Calculated properties

compound & case & method & remark & initial-state oxygen 1s core-electron binding energy minus its mean value in the film without defects [eV] & initial-state O 1s core-level binding energy shift relative to the same atom in the defect-free structure [eV] \\
\hline
a-InGaZnO$_4$ & O atom (bonded to 2 In, 1 Ga and 1 Zn; 3.69 Å from the defect) at an O vacancy holding one H (charge +1; as H on metal; the missing O was bonded to 1 In and 2 Ga; nearest metals Ga at 1.9 Å, Ga at 2.1 Å, In at 2.3 Å, Zn at 2.8 Å and Zn at 3.1 Å) & DFT-r2SCAN & not checked against measurements; a learned potential made the glass; includes a lasting rearrangement of the glass; without the cell's charged background, about 0.2 eV higher per unit of positive charge; with the core hole its sign may differ & 0.03 & 0.02 \\